Computed values

crystal & case & method & remark & ⁷¹Ga quadrupole coupling constant (C_Q) [MHz] & quadrupole asymmetry parameter η \\
\hline
amorphous InGaZnO4 & Ga atom (bonded to 4 O; 3.72 Å from the defect) at an O vacancy holding one H (charge +1; as H on metal; the missing O was bonded to 2 Ga and 2 Zn; nearest metals Zn at 1.7 Å, Ga at 1.7 Å, Ga at 2.3 Å, Zn at 2.6 Å and Zn at 3.6 Å) & r2SCAN & such values missed their lab check; a learned potential made the glass & -23.7 & 0.78 \\